Calculated properties

HSE06 hybrid DFT predicts that Al replacing B (AlB) in molybdenum boride (MoB₃) in R3̄m (1/24 substitution) has a substitutional energy of 3.4 eV.
DFT (PBEsol) gives Si replacing Bi (SiBi) in bismuth rhodium fluoride (BiRhF₆) in R3̄ (1/4 substitution) (remark: doubtful) a theoretical maximum bandgap in the neighbourhood of the Fermi energy of 0.424 eV.
MS1 predicts that the Hf-Ga-Bi compound Hf₆GaBi₂ in P6̄2m has a theoretical bandgap of 0.0 eV.
rVV10 predicts that S replacing O (SO) in FeC₆N₆H₈O₂ in C2/m (1/4 substitution) has a net magnetic moment of the simulation cell (spin only) of 8 Bohr magnetons and a highest spin magnetic moment among all atomic sites of 3.501 Bohr magnetons.
HSE06 hybrid DFT predicts that ScAsO₃ in R3m has a theoretical bandgap of 5.7 eV.
r2SCAN meta-GGA predicts that a neutral vacant Ru site (VRu) (next to 2 Al, 3 Ni, 3 Ru and 6 Ti) in Ti-Ru-Ni-Al compound Ti₂Ru₂NiAl in P3m1 (pure-element reservoirs, 36-atom supercell) has a defect formation energy of 2.1 eV.
HISS gives Fe substituting for Ni in NiTa2O6 in P42/mnm (1 in 4) (remark: doubtful) a theoretical maximum bandgap in the neighbourhood of the Fermi energy of 2.941 eV.
r2SCAN meta-GGA gives As replacing Te (AsTe) in Bi₂O₂Te in I4/mmm (1/5 substitution) a substitutional energy of 1.6 eV.
DFT (PBEsol) gives a (010)-oriented surface of Ag-Sn compound Ag₅Sn in Cmmm (18.1 Å thick) a density of states within about 0.2 eV of the Fermi energy of 0.343 states/eV per atom.
r2SCAN+rVV10 gives Au replacing Pd (AuPd) in Pd-Ga compound PdGa₅ in I4/mcm (1/4 substitution) (remark: doubtful: it includes the strain energy of another functional's geometry) a substitutional energy of 1.3 eV.
DFT (PBEsol) predicts that a neutral F vacancy in LiBaAlF6 in P312 (27-atom cell) has a net magnetic moment of the simulation cell (spin only) of 1 Bohr magnetons and a highest spin magnetic moment among all atomic sites of 0.085 Bohr magnetons.
HSE06 hybrid DFT predicts that Sb replacing Ge (SbGe) (next to 2 C and 2 Ge) in Ge₄SiC in I4̄m2 (1/20 substitution) has a density of states within about 0.4 eV of the Fermi energy of 0.095 states/eV per atom.